Calculated properties

PBEsol on HSE06 geometries predicts that a Ti-for-Hf substitution adjacent to a Zr-for-Hf substitution in baddeleyite-type hafnium(IV) oxide (charge +1, spin 1/2, about C1 symmetry, nucleus: Ti with 7 O at 1.88 to 2.24 Å, part of the defect, 2.06 Å from the atom with the most spin) has a net spin on the atom (in its Voronoi cell) of -0.026 electrons. DD-PBE0 on HSE06 geometries gives the In–vacancy pair in alpha-germanium (at the measured lattice, charge -2, spin 1/2, about C2h symmetry, nucleus: Ge with 3 Ge at 2.46 to 2.49 Å and 1 In at 2.83 Å, 3.74 Å from the atom with the most spin, mean of 2 alike) (remark: probably depends on the cell's size; sensitive to the k-mesh) a net spin on the atom (in its Voronoi cell) of 0.001 electrons. DD-PBE0 on HSE06 geometries predicts that a C-for-Si substitution adjacent to Li in an interstitial position in α-quartz silicon(IV) oxide (space group P3221, #154) (charge 0, spin 1/2, about C1 symmetry, nucleus: Si with 4 O at 1.60 to 1.66 Å, 2.69 Å from the atom with the most spin) has a net spin on the atom (in its Voronoi cell) of 0.003 electrons. DD-PBE0 on HSE06 geometries gives a Cl-for-C substitution adjacent to N in an interstitial position in 4H-carborundum (4H polytype, charge -1, spin 1/2, on the hexagonal site of C, about Cs symmetry, nucleus: Si with 4 C at 1.84 to 1.90 Å and 1 Si at 2.51 Å, 2.51 Å from the atom with the most spin, mean of 2 alike) a net spin on the atom (in its Voronoi cell) of 0.043 electrons. PBEsol on HSE06 geometries predicts that a B-for-Mg substitution adjacent to a Ti-for-Mg substitution in rock-salt magnesium monoxide (charge -1, spin 1, about Cs symmetry, nucleus: Ti with 6 O at 2.08 to 2.28 Å and 1 B at 2.17 Å, part of the defect and with the most spin) has a net spin on the atom (in its Voronoi cell) of 1.127 electrons. DFT-HSE06 predicts that interstitial Mn in zinc-blende SiGe (space group F-43m) (an ordered alloy, charge +2, spin 5/2, about Td symmetry, nucleus: Ge with 4 Si at 2.40 to 2.47 Å and 1 Mn at 2.83 Å, 2.83 Å from the atom with the most spin, mean of 6 alike) has a net spin on the atom (in its Voronoi cell) of 0.035 electrons, a net s spin on the atom (in its PAW sphere) of 0.003 electrons, a net p spin on the atom (in its PAW sphere) of 0.017 electrons and a net d spin on the atom (in its PAW sphere) of 0.001 electrons. PBEsol on HSE06 geometries predicts that a Ga-for-Sn substitution adjacent to a Zn-for-Sn substitution in rutile tin(IV) oxide (charge -2, spin 1/2, about Cs symmetry, nucleus: Sn with 6 O at 1.99 to 2.11 Å, 3.71 Å from the atom with the most spin) has a net spin on the atom (in its Voronoi cell) of -0.001 electrons. r2SCAN on HSE06 geometries predicts that a Mn-for-Ga substitution adjacent to a missing N atom in α-gallium mononitride (charge +3, spin 2, about Cs symmetry, nucleus: Mn with 3 N at 1.88 to 1.91 Å, part of the defect and with the most spin) has a net spin on the atom (in its Voronoi cell) of 3.781 electrons. PBEsol on HSE06 geometries predicts that Hf on Al's site next to Y on Al's site in alpha-Al2O3 (space group R-3c) (charge 0, spin 1/2, about C3 symmetry, nucleus: Y with 6 O at 2.09 to 2.28 Å, part of the defect, 2.82 Å from the atom with the most spin) has a net spin on the atom (in its Voronoi cell) of 0.183 electrons. PBEsol on HSE06 geometries predicts that a Sn-for-Hf substitution in hafnium(IV) silicate (space group I41/amd, #141) (charge -1, spin 1/2, about D2d symmetry, nucleus: Si with 4 O at 1.61 to 1.63 Å, 3.02 Å from the atom with the most spin, mean of 2 alike) (remark: this charge is never the stable one) has a net spin on the atom (in its Voronoi cell) of 0.004 electrons. DD-PBE0 on HSE06 geometries predicts that a Mn-for-Ti substitution in tetragonal strontium titanium trioxide (charge -1, spin 2, about C1 symmetry, nucleus: Ti with 6 O at 1.83 to 2.04 Å, 3.91 Å from the atom with the most spin) (remark: some of the distortion may be the host's own) has a net spin on the atom (in its Voronoi cell) of 0.024 electrons. DD-PBE0 on HSE06 geometries gives As on Ga's site next to Ga on As's site in zinc-blende GaAs (space group F-43m) (charge +1, spin 1/2, about Cs symmetry, nucleus: Ga with 3 As at 2.43 to 2.48 Å and 1 Ga at 2.49 Å, 2.49 Å from the atom with the most spin, mean of 2 alike) (remark: probably depends on the cell's size; sensitive to the k-mesh) a net spin on the atom (in its Voronoi cell) of 0.104 electrons. r2SCAN on HSE06 geometries gives W at a substitutional site in diamond cubic elemental silicon (space group Fd-3m, #227) (charge -1, spin 1/2, about D2d symmetry, nucleus: Si with 4 Si at 2.35 to 2.36 Å, 4.52 Å from the atom with the most spin, mean of 8 alike) a net spin on the atom (in its Voronoi cell) of 0.000 electrons. r2SCAN on HSE06 geometries gives a Co-for-Y substitution in cubic yttrium sesquioxide (space group Ia-3, #206) (charge -2, spin 1, on the Y site with 6 O at a mean 2.28 Å, about C1 symmetry, nucleus: Co with 3 O at 2.01 to 2.09 Å, part of the defect and with the most spin) a net spin on the atom (in its Voronoi cell) of 2.045 electrons. DD-PBE0 on HSE06 geometries gives a Hf-for-La substitution adjacent to a native O interstitial in hexagonal lanthanum sesquioxide (space group P-3m1, #164) (charge 0, spin 1/2, about Cs symmetry, nucleus: La with 8 O at 2.38 to 2.97 Å, 2.97 Å from the atom with the most spin, mean of 2 alike) (remark: this charge is never the stable one) a net spin on the atom (in its Voronoi cell) of -0.008 electrons. DFT-HSE06 gives a C-for-O substitution adjacent to a Si-for-Ga substitution in β-gallium sesquioxide (space group C2/m, #12) (charge 0, spin 1/2, on the Ga site with 4 O at a mean 1.84 Å and the O site with 3 Ga at a mean 1.87 Å, about C1 symmetry, nucleus: Si with 3 O at 1.67 to 1.68 Å and 1 C at 1.77 Å, part of the defect, 1.77 Å from the atom with the most spin) a net spin on the atom (in its Voronoi cell) of 0.029 electrons, a net s spin on the atom (in its PAW sphere) of -0.005 electrons, a net p spin on the atom (in its PAW sphere) of -0.001 electrons and a net d spin on the atom (in its PAW sphere) of 0.013 electrons.